Task: estimate the rev-vdW-DF2 result for the (110) surface plane of cubic Na3Bi (thickness t = 8.1 Å).
Answer: work function 3.72 eV

Q: What does PBEsol+D3(BJ) give for tetragonal BaH2GeO4 (I-42d)?
A: The computed band gap is 4.32 eV.